Calculated properties

In2B2N3Sb in Imm2; r2SCAN; volume: 19 Å³ per atom